DFT results

compound, symmetry, method, remark, highest optical phonon frequency at Γ [cm⁻¹]
MoAl2, Fm-3m, PBE, without LO-TO splitting, 271